- Bi$_{2}$ZnVO$_{6}$ (bismuth zinc vanadium oxide) (space group Cm): r²SCAN+U m*$_{h}$,b 4.4 m_e, hole effective mass at 14° from the a axis 4.8 m_e, m* of holes at 14° from the normal to (001) 17 m_e
- SrP$_{7}$ (strontium phosphide) (space group P2$_{1}$/c): r²SCAN m*$_{h}$,b 1.0 m_e, hole effective mass at 15° from the a axis 1.2 m_e, m* of holes at 15° from the normal to (001) 3.9 m_e
- BaSe$_{3}$ (barium selenide) (space group P$\bar{4}$2$_{1}$m): r²SCAN+rVV10 m* of holes parallel to the (001) plane 1.9 m_e, m$_{h}$* (∥ c) 2.4 m_e
- C15H13FO3S (space group P-1): r²SCAN+rVV10 valence-band hole effective mass at an angle of 8° to the reciprocal axis a* 23 m_e, hole effective mass at 9° from the b axis 37 m_e
- MnCaOSe (space group Pnma): r²SCAN m$_{h}$* (∥ c) 2.3 m_e, effective hole mass parallel to a 3.6 m_e, m*$_{h}$,b 5.6 m_e
- RbLiCaBr$_{4}$ (rubidium lithium calcium bromide) (space group P2$_{1}$/m): r²SCAN+rVV10 m*$_{h}$,b 0.60 m_e, valence-band hole effective mass at an angle of 6° to the reciprocal axis a* 8.3 m_e, valence-band hole effective mass at an angle of 6° to c 14 m_e
- Ba$_{2}$MnSe$_{3}$ (barium manganese selenide) (space group Cmcm): r²SCAN+rVV10 m$_{h}$* (∥ c) 1.9 m_e, m*$_{h}$,b 5.0 m_e, effective hole mass parallel to a 15 m_e
- Al₂GaInO₆ (space group No. 15): r²SCAN hole effective mass at 7° from the a axis 1.1 m_e, m* of holes at 7° from the normal to (001) 3.6 m_e, m*$_{h}$,b 19 m_e
- KPt2S3 (space group R-3m): r²SCAN m* of holes parallel to the (001) plane 1.5 m_e, m$_{h}$* (∥ c) 2.2 m_e
- C$_{16}$H$_{11}$ClN$_{2}$OS$_{2}$ (space group P$\bar{1}$): r²SCAN+rVV10 hole effective mass at 17° from the normal to the ac plane 9.1 m_e, hole effective mass at 3° from the a axis 24 m_e
- LiGaSnF6 (space group P312): r²SCAN m* of holes parallel to the (001) plane 1.4 m_e, m$_{h}$* (∥ c) 0.95 m_e
- Sr$_{2}$CuZn$_{2}$P$_{3}$ (strontium copper zinc phosphide) (space group P6$_{3}$/mmc): r²SCAN m* of holes parallel to the (001) plane 0.26 m_e, m$_{h}$* (∥ c) 4.0 m_e
- CsLiHgBr$_{4}$ (cesium lithium mercury bromide) (space group P2$_{1}$/m): r²SCAN+rVV10 m*$_{h}$,b 0.48 m_e, hole effective mass at 2° from the a axis 3.7 m_e, m* of holes at 2° from the normal to (001) 49 m_e
- BiIn$_{2}$Te$_{4}$ (bismuth indium telluride) (space group I4/m): r²SCAN+rVV10 m* of holes parallel to the (001) plane 0.44 m_e, m$_{h}$* (∥ c) 3.1 m_e
- LiBe$_{2}$AlS$_{4}$ (lithium beryllium aluminum sulfide) (space group I$\bar{4}$2m): r²SCAN m* of holes parallel to the (001) plane 0.92 m_e, m$_{h}$* (∥ c) 1.3 m_e
- NiLi$_{2}$P$_{2}$S$_{6}$ (space group P312): r²SCAN m* of holes parallel to the (001) plane 0.88 m_e